First-principles data

Crystal & Symmetry & System & Method & Remark & Result \\
\hline
CrWFe10 & Cm & - & GGA-PBEsol & - & atomic volume 10 Å³ per atom \\
Ca2HfTiO6 & P4/mbm & - & rSCAN & doubtful: it includes the strain energy of another functional's geometry & ΔH$_f$ -3.6 eV/atom \\
rutile VO$_2$ & P4$_2$/mnm, no. 136 & +3% uniaxial strain along [110], other dimensions held & BEEF-vdW & - & density of electronic states g(E) within roughly 0.2 eV on either side of the Fermi level 0.543 states/eV per atom; spin polarization near E$_F$ 99.00 %; maximum spin magnetic moment on a single atom 1.118 μ_B \\
SnHgSe$_2$ & I$\bar{4}$2d, no. 122 & - & GGA-PBEsol & - & computed minimum direct energy gap 0.877 eV \\